Simulation summary

[r²SCAN+rVV10] α-cristobalite SiO2(101) with 4.9 single silanols per nm², band of the skeletal bend at CH bonded to two C and O (mixed with the rock of CH3 bonded to C; skeletal bend at Hf bonded to two Cl and three O; 2 modes per cell) at the reacting site after the step O-HfCl3* + iPrOH → O-HfCl2(OiPr)* + HCl (earlier: HfCl4 binds at O-H and loses Cl as HCl), 1.6 nm² cell (remark: the product may have lower forms): share of the named motion in the band = 30 %